Calculated properties

As measured, unstrained AgCl (Fm-3m) has a band gap of 3.2 eV (298 K). With RPBE+D3, we obtain for rocksalt silver chloride (+2.25% shear deformation between [110] and [001]) a computed band gap of 1.07 eV.